Calculated properties

Eliashberg theory (on r²SCAN's linear response, with PBEsol's spin-orbit correction) predicts that Au2SnGe [Pmmn] (spin-orbit: if heavy) has a coherence length without defects in r2SCAN, with any correction for spin-orbit coupling of 351 nm, a spread of the superconducting gap over the Fermi surface in r2SCAN, with any correction for spin-orbit coupling of 52 % and a product of λ and the phonons' mean square energy in r2SCAN, with any correction for spin-orbit coupling of 58 meV².
hybrid DFT (HSE06) gives CdGeN2 (cadmium germanium nitride) [I-42d, tetragonal] a volume of 13.0 Å³/atom.